DFT results

Formula  Symmetry  Case  Method  Largest atomic magnetic moment from PBEsol+U+V [Bohr magnetons]
NaOsO3  Pnma  element: Os  PBEsol+U+V (U and V by linear response)  1.19